First-principles data

YbGa4Ge2 (I4cm) was studied in r2SCAN, where its states at the Fermi level equals 0.39 per eV per atom.
Within r2SCAN shifted to the HSE06 gap, Li₃ReH₈ (I4̄2m, no. 121) is found to have a refractive index at 589 nm (across c) of 2.04 and a refractive index at 589 nm (along c) of 2.07.